| crystal | system | method | remark | result |
|---|---|---|---|---|
| m-HfO2(-111) surface, modified from bare by replacing O with 2 F (5.3 nm⁻²) | recoil ejection of HfF4 from the surface, outward-normal kick to the whole HfF4 group incl. shared ligands, 3 Hf-O, 1 Hf-F and 4 F-Hf bonds to the surface, Hf 1.86 Å below the highest atom, 1.31 nm² cell, 0 K, one trajectory, 15.76 eV recoil | r²SCAN molecular dynamics | may be off, as the trajectory didn't conserve energy well | gain in potential energy (at 153.32 fs) 9.91 eV; gain in potential energy (at 189.13 fs) 10.68 eV; gain in potential energy (at 228.13 fs) 10.75 eV; gain in potential energy (at 272.27 fs) 11.09 eV |
| the gas-phase protolysis MoO2Cl2 + CH3SH → MoO2(CH3S)Cl + HCl | - | ωB97X-D3(BJ) | - | activation entropy at 298 K and 1 bar (from separated reactants, singlet path) -164.3 J/(mol K); zero-point contribution to the activation enthalpy (from separated reactants, singlet path) -4.6 kJ/mol |